[transition-state theory on rev-vdW-DF2//r²SCAN+rVV10 (no better than guessing on published processes)] bare Cu(111) vs. methylated a-SiO2 as a SiOCH model (2.8 nm⁻² Si-CH3, 1.4 nm⁻² OH), initial uptake of (2,4-dimethylpentadienyl)(ethylcyclopentadienyl)ruthenium after the inhibitor (dimethylamino)trimethylsilane (100 Pa; a layer with a one-molecule gap in each cell wherever it stays, which leaves SiOCH with none), precursor pressure of 10 Pa (remark: this method missed its lab check on sticking probabilities; first steps on ideal surfaces, not a film's selectivity; one patch of a glass that a learned potential made; the limits are for a further step that takes 1 s or no time; the slab may have a lower form; this approach missed its lab check on selectivity; uptake on Cu(111) may be too high; uptake on SiOCH may be too low): lower limit of the common logarithm of the Cu(111)-to-SiOCH uptake-rate ratio at 150 °C = 4.3, upper bound on log10 of the uptake-rate ratio, Cu(111) to SiOCH, at 150 °C = 5.8